Calculated properties

Calculations on an O atom (bonded to 1 In and 3 Zn at 1.93 to 2.15 Å) in a-InGaZnO4 (cooling rate 3 K/ps) (defect-free, quenched sample 5) with r2SCAN with semicore states (remark: such values missed their lab check; a learned potential made the glass) yield a ¹⁷O NMR quadrupolar coupling parameter C_Q of -2.94 MHz.